NiAs-type MgS (space group P63/mmc) by PBEsol => calculated Eg 3.3 eV